DFT results

Compound & Case & Method & Remark & E$_B$(Co 2p3/2) (E$_F$ = 0, calibrated to one experimental line) [eV] \\
\hline
pristine molybdenum (110) substrate & Co atom (bonded to 5 C, and to 4 Mo of the surface) of intact adsorbed CoCp2, coverage 0.89 per nm² & r²SCAN ΔSCF on r²SCAN+rVV10 geometries & its lab check passed, but had no case like this; partly dissociated, with a bond stretched by over 18%; its calibration, in a metal, may not carry over; less sure for a transition metal in a compound & 778.59 \\
pristine cobalt (0001) substrate & Co atom (bonded to 7 C, and to 2 Co of the surface) of intact adsorbed CoCp(CO)2, coverage 1.19 per nm² & r²SCAN ΔSCF on r²SCAN+rVV10 geometries & its lab check passed, but had no case like this; its calibration, in a metal, may not carry over; less sure for a transition metal in a compound & 779.10 \\